DFT results

We ran r²SCAN on AgInGa$_5$ (#123) and found that its lattice constant a is 4.083 Å, its lattice constant c is 8.305 Å, its density is 6.853 g/cm³ and its mean distance to the nearest neighbour is 2.889 Å.
We ran HSE06 on TiAg (#227) and found that its magnetic moment is 1.0 μB/atom.
When LuCo (Pm-3m) is calculated with MS-PBEl, the magnetic moment is 0.3 μB/atom.
We ran r²SCAN+D3(BJ) on C$_{14}$H$_{14}$N$_4$O$_4$ (#2) ((001)-plane biaxial strain: -1.5%) (remark: doubtful) and found that its electron effective mass is 4.30 m_e.
When CrRh$_2$Te$_4$ (#12) ((100)-plane biaxial strain: -3%) is calculated with r²SCAN, the computed band gap is 0.0 eV.
When MgHg$_2$Zn$_3$Te$_6$ (#156) is calculated with LDA, the electron effective mass is 0.04 m_e.
When Ba$_3$CaAg$_4$Se$_2$Te$_2$F$_4$ (#107) ((001) in-plane biaxial strain of +2.4%, no out-of-plane cell relaxation) is calculated with SevenNet-l3i5 (machine-learned potential), the energy relative to the unstrained cell is 7.965 meV/atom and the mean in-plane stress, positive in tension is 2.121 GPa.
When Lu$_3$HfN$_4$ (#65) is calculated with GGA-PBEsol, the density of states within about 0.2 eV of the Fermi level is 0.129 states/eV per atom.